Computed values

r²SCAN+rVV10 with HSE06 band edges predicts that Nb5Si3(110) on LiI(110) (remark: this method failed a lab check: a barrier's change between two metals on one substrate) has an n-type Schottky barrier of 1.49 eV and a p-type Schottky barrier of 3.47 eV.
r²SCAN+rVV10 gives CdCN2(01-12) covered by rhombohedral Al2O3(01-12) an ideal work of separation of 1.04 J m⁻², a shortest interatomic distance across the interface of 1.98 Å and an interfacial dipole of 0.996 eV.
r²SCAN+rVV10 predicts that F-43m AlP(110) on Ia-3 Dy2O3(110) has an ideal work of separation of 2.12 J m⁻², a shortest interatomic distance across the interface of 1.79 Å and an interfacial dipole of 3.19 eV.
r²SCAN+rVV10 predicts that the corundum-type In2O3(0001)/W(110) interface (remark: this method failed a lab check: a work of adhesion's change between two substrates) has an ideal work of separation of 2.21 J m⁻², a work of adhesion W_ad (at most 2γ_metal) of 2.21 J m⁻² and an angle of contact of 116 °.